Computed values

compound  system  theory  remark  ⟨E⟩ over all O sites minus E of the most stable configuration found, charge state +1 [eV]  SD of the energy over all O sites, q = +1 [eV]
H at an interstitial site in amorphous In-Al-Zn oxide (In:Al:Zn = 3:1:2 at. ratio)  154-atom sample no. 1  r²SCAN  a learned potential made the glass; not checked against measurements  0.83  0.36
interstitial H in amorphous In2O3 (in cells of 150 atoms)  150-atom sample no. 4  r²SCAN  a learned potential made the glass; not checked against measurements  0.81  0.32